DFT results

AlN, interstitial Ni atom (Niᵢ), charge +1, 1 unpaired electron, no free-carrier scattering, 1e20 defects/cm³, averaged over directions | PBEsol (partly with r2SCAN force constants) + T-matrix and Boltzmann transport (remark: the same calculation in r2SCAN missed its lab check on dopants that give free carriers; the defect's scattering is probably a little low; leaves out scattering by the defect's spin or reorientation; sensitive to a small gap between the defect's levels) | lattice thermal conductivity (LTC) at T = 200 K: 134 W/(m·K) | lattice thermal conductivity (LTC) at T = 400 K: 85.9 W/(m·K) | lattice thermal conductivity (LTC) at T = 600 K: 64.4 W/(m·K)
beta-Ga₂O₃, interstitial N atom (Nᵢ), neutral, 1 unpaired electron, 1e20 defects/cm³, averaged over directions | HSE06 (partly with r2SCAN force constants) + T-matrix and Boltzmann transport (remark: the same calculation in r2SCAN missed its lab check; leaves out scattering by the defect's spin or reorientation) | lattice thermal conductivity (LTC) at T = 200 K: 23.0 W/(m·K) | lattice thermal conductivity (LTC) at T = 400 K: 10.8 W/(m·K) | lattice thermal conductivity (LTC) at T = 600 K: 7.17 W/(m·K)
rutile SnO2 (P42/mnm), Ga on Sn's site, charge +1, no free-carrier scattering, 1e20 defects/cm³, averaged over directions | HSE06 (partly with r2SCAN force constants) + T-matrix and Boltzmann transport (remark: the same calculation in r2SCAN missed its lab check on dopants that give free carriers; the defect's scattering is probably a little low) | lattice thermal conductivity (LTC) at T = 200 K: 45.8 W/(m·K) | lattice thermal conductivity (LTC) at T = 400 K: 24.6 W/(m·K) | lattice thermal conductivity (LTC) at T = 600 K: 17.0 W/(m·K)
4H-SiC, Li at the C position (LiC), 4H polytype, quasi-cubic (k) C site, charge +1, Li relaxed off the site, like an interstitial beside a vacancy, no free-carrier scattering, 1e20 defects/cm³, averaged over directions | r2SCAN + T-matrix and Boltzmann transport (remark: this method missed its lab check on dopants that give free carriers; the defect's scattering is probably a little low) | lattice thermal conductivity (LTC) at T = 200 K: 222 W/(m·K) | lattice thermal conductivity (LTC) at T = 400 K: 107 W/(m·K) | lattice thermal conductivity (LTC) at T = 600 K: 76.3 W/(m·K)
GaN, interstitial Fe atom (Feᵢ), charge +1, 3 unpaired electrons, no free-carrier scattering, 1e20 defects/cm³, averaged over directions | HSE06 (partly with r2SCAN force constants) + T-matrix and Boltzmann transport (remark: the same calculation in r2SCAN missed its lab check on dopants that give free carriers; the defect's scattering is probably a little low; leaves out scattering by the defect's spin or reorientation) | lattice thermal conductivity (LTC) at T = 200 K: 168 W/(m·K) | lattice thermal conductivity (LTC) at T = 400 K: 88.9 W/(m·K) | lattice thermal conductivity (LTC) at T = 600 K: 63.4 W/(m·K)
beta-Si₃N₄, Ir at the Si position (IrSi), charge +1, no free-carrier scattering, 1e20 defects/cm³, averaged over directions | HSE06 (partly with r2SCAN force constants) + T-matrix and Boltzmann transport (remark: the same calculation in r2SCAN missed its lab check on dopants that give free carriers; the defect's scattering is probably a little low; this method makes the pure crystal's conductivity far too high) | lattice thermal conductivity (LTC) at T = 200 K: 62.7 W/(m·K) | lattice thermal conductivity (LTC) at T = 400 K: 45.1 W/(m·K) | lattice thermal conductivity (LTC) at T = 600 K: 35.3 W/(m·K)